- Zn-Zr-Ti compound Zn2ZrTi [P4mm]: r²SCAN theoretical density 6.582 g/cm3, mean nearest-neighbour distance 2.750 Å, lattice parameter along the a axis 2.978 Å, cell length c 7.678 Å, mean distance between the zinc site and the 12 closest atoms 2.826 Å
- TiAs2O6Br2 [P-3]: rVV10 theoretical density 3.993 g/cm3, mean nearest-neighbour distance 1.849 Å, lattice parameter along the a axis 5.532 Å, cell length c 7.116 Å, mean first-shell distance at the Br site 2.336 Å
- SrHgF4 [P4/mmm]: r²SCAN theoretical density 6.598 g/cm3, mean nearest-neighbour distance 2.444 Å, mean bond length at the Sr site for 8-fold coordination 2.483 Å, mean bond length at the Hg site for 8-fold coordination 2.437 Å
- hafnium zirconium platinum nitride HfZrPtN [P-6m2]: r²SCAN theoretical density 12.76 g/cm3, mean nearest-neighbour distance 2.410 Å, lattice parameter along the a axis 3.256 Å, cell length c 13.57 Å, mean distance between the platinum site and the 12 closest atoms 3.035 Å
- CaAlNO [Pmc2_1]: r²SCAN theoretical density 3.028 g/cm3, mean nearest-neighbour distance 1.939 Å, lattice parameter along the a axis 3.300 Å, b-axis lattice constant 6.271 Å, cell length c 5.145 Å, mean distance between the calcium site and the 4 closest atoms 2.329 Å
- Tl2SiCl6 [Fm-3m]: HSE06 theoretical density 4.454 g/cm3, mean nearest-neighbour distance 2.501 Å, lattice parameter along the a axis 9.895 Å, mean distance between the thallium site and the 12 closest atoms 3.508 Å
- CGe [I2_12_12_1]: r²SCAN theoretical density 5.781 g/cm3, mean nearest-neighbour distance 1.848 Å, lattice parameter along the a axis 4.470 Å, b-axis lattice constant 4.712 Å, cell length c 9.236 Å, mean distance between the carbon site and the 4 closest atoms 1.848 Å
- magnesium zinc selenide MgZnSe2 [P-4m2]: r²SCAN theoretical density 4.207 g/cm3, mean nearest-neighbour distance 2.493 Å, mean bond length at the Zn site for 4-fold coordination 2.473 Å, mean bond length at the Mg site for 4-fold coordination 2.555 Å
- magnesium calcium oxide Mg3CaO4 [Cmmm]: r²SCAN theoretical density 3.518 g/cm3, mean nearest-neighbour distance 2.145 Å, lattice parameter along the a axis 6.193 Å, b-axis lattice constant 8.743 Å, cell length c 3.086 Å, mean distance between the calcium site and the 6 closest atoms 2.269 Å
- GeTiO4 [P2/c]: r²SCAN theoretical density 5.247 g/cm3, mean nearest-neighbour distance 1.883 Å, lattice parameter along the a axis 4.448 Å, b-axis lattice constant 5.408 Å, cell length c 4.855 Å, cell angle beta (conventional cell) 91.10 deg
- Ta-W-Nb compound Ta2W4Nb [R-3m]: r²SCAN theoretical density 16.97 g/cm3, mean nearest-neighbour distance 2.748 Å, lattice parameter along the a axis 4.542 Å, cell length c 19.55 Å, mean distance between the niobium site and the 8 closest atoms 2.786 Å
- Ge4S5Te3 [P3m1]: r2SCAN+rVV10 theoretical density 5.098 g/cm3, mean nearest-neighbour distance 2.566 Å, lattice parameter along the a axis 3.505 Å, cell length c 25.52 Å, mean first-shell distance at the Ge site 2.538 Å